Calculations on a neutral Sr vacancy in SrGaSi (I41md) (30-atom cell) with GGA-PBEsol yield a density of states within about 0.4 eV of the Fermi level of 0.386 states/eV per atom.
With r2SCAN+D3(BJ)-ATM+SOC, we obtain for a V$_\text{Cs}^{0}$ center in trigonal Cs$_{2}$BiF$_{6}$ (P$\bar{3}$m1) (27-atom simulation cell) (remark: doubtful: the average over energy may be far from the value at the Fermi level itself, and can even change the other way) a density of states within about 0.4 eV of the Fermi level of 0.316 states/eV per atom.
With MS1, we obtain for Cd substituting for In (site 1 of 2) in Y9In3O2 (P-3m1) (1 in 6) a density of states within about 0.4 eV of the Fermi level of 0.771 states/eV per atom.
With r²SCAN, we obtain for an Au$_\text{Cu}$ center in hexagonal Ti$_{4}$CuGaN$_{2}$ (P$\bar{6}$m2) (substituted fraction x = 1/4) a density of states within about 0.4 eV of the Fermi level of 0.491 states/eV per atom.
With optB88-vdW, we obtain for a V$_\text{Al}^{0}$ center (site 4 of 5) in rhombohedral Pt$_{2}$Cu$_{4}$Al$_{9}$ (R3) (30-atom simulation cell) a density of states within about 0.4 eV of the Fermi level of 0.209 states/eV per atom.
Calculations on NbMoGe4 (C2/m) with r²SCAN yield a density of states within about 0.4 eV of the Fermi level of 0.305 states/eV per atom.
With r²SCAN, we obtain for Ca2Pt3PdGe4 (C222) a density of states within about 0.4 eV of the Fermi level of 0.436 states/eV per atom.
With mBEEF, we obtain for hexagonal Ba$_{6}$Mg$_{6}$In$_{4}$GaGe (P$\bar{6}$2m) a density of states within about 0.4 eV of the Fermi level of 0.742 states/eV per atom and an energy of mixing from Ba3Mg3In2Ga and Ba3Mg3In2Ge in the P-62m structure of 2.989 meV/atom.
Calculations on cubic TiFe$_{2}$Zn$_{20}$ (Fd$\bar{3}$m) with SCAN yield a density of states within about 0.4 eV of the Fermi level of 0.310 states/eV per atom.
With GGA-PBEsol, we obtain for a V$_\text{Sr}^{0}$ center in rhombohedral SrNiGe$_{2}$ (R$\bar{3}$m) (32-atom simulation cell) a density of states within about 0.4 eV of the Fermi level of 0.433 states/eV per atom.
With WC, we obtain for a V$_\text{Sn}^{0}$ center in monoclinic ZnSn$_{4}$ (C2/c) (30-atom simulation cell) a density of states within about 0.4 eV of the Fermi level of 0.474 states/eV per atom.
With DFT-LDA, we obtain for a Mg$_\text{Co}$ center in orthorhombic CoNiSi (Pnma) (substituted fraction x = 1/8) a density of states within about 0.4 eV of the Fermi level of 0.646 states/eV per atom.
Calculations on chromium gallium carbide MAX phase with WC yield a density of states within about 0.4 eV of the Fermi level of 0.895 states/eV per atom.
Calculations on tetragonal InAlS$_{2}$ (I4/mcm) with HSE yield a density of states within about 0.4 eV of the Fermi level of 0.065 states/eV per atom.
With r2SCAN+SOC, we obtain for a Si$_\text{C}$ center (site 8 of 8) in rhombohedral Ta$_{5}$Ti$_{3}$C$_{8}$ (R3m) (doped with 12.5% silicon) a density of states within about 0.4 eV of the Fermi level of 0.354 states/eV per atom.
With r²SCAN, we obtain for a Zn$_\text{Ni}$ center (next to 2 Mn, 8 Ni and 2 Pt) in tetragonal MnFePt$_{2}$Ni$_{12}$ (P4/mmm) (substituted fraction x = 1/24) a density of states within about 0.4 eV of the Fermi level of 0.889 states/eV per atom, a spin polarisation near the Fermi level of -63.53 %, a net spin moment of the cell of 31.88 μB and a largest spin moment on one atom of 3.717 μB.
Calculations on cubic TiNb$_{2}$Mo (Fm$\bar{3}$m) with HSE yield a density of states within about 0.4 eV of the Fermi level of 1.202 states/eV per atom.
With GGA-PBEsol, we obtain for a Ru$_\text{Ga}^{0}$ center in rhombohedral MnRuIrGa (R3m) (32-atom simulation cell) a density of states within about 0.4 eV of the Fermi level of 0.650 states/eV per atom, a spin polarisation near the Fermi level of -1.41 %, a net spin moment of the cell of 1.496 μB and a largest spin moment on one atom of 3.061 μB.
Calculations on Mo2VSnS8 (Imm2) with r²SCAN yield a density of states within about 0.4 eV of the Fermi level of 0.211 states/eV per atom, a spin polarisation near the Fermi level of 34.63 % and a largest spin moment on one atom of 1.233 μB.
With revTPSS, we obtain for an Au$_\text{Co}$ center (6-fold site) in cubic Hf$_{4}$Co$_{7}$Si$_{6}$ (Im$\bar{3}$m) (substituted fraction x = 1/14) a density of states within about 0.4 eV of the Fermi level of 0.576 states/eV per atom.
With HSEsol, we obtain for cubic Ba$_{4}$SrB$_{3}$N$_{6}$ (Im$\bar{3}$m) a density of states within about 0.4 eV of the Fermi level of 0.399 states/eV per atom.
With r2SCAN+rVV10, we obtain for a neutral Mg-on-Co antisite in Mg2CoAl3 (P63/mmc) (36-atom cell) a density of states within about 0.4 eV of the Fermi level of 0.391 states/eV per atom.
Calculations on In substituting for Fe (next to 4 Fe and 4 Ge) in Fe3Ge (Fm-3m) (16.7% In) with r²SCAN yield a density of states within about 0.4 eV of the Fermi level of 0.563 states/eV per atom, a spin polarisation near the Fermi level of -48.30 %, a net spin moment of the cell of 12.38 μB and a largest spin moment on one atom of 2.672 μB.
With rVV10, we obtain for an O$_\text{i}^{0}$ center in orthorhombic TiMo$_{2}$NbS$_{8}$ (Imm2) (24-atom simulation cell) a density of states within about 0.4 eV of the Fermi level of 0.246 states/eV per atom, a net spin moment of the cell of 0.000 μB and a largest spin moment on one atom of 0.000 μB.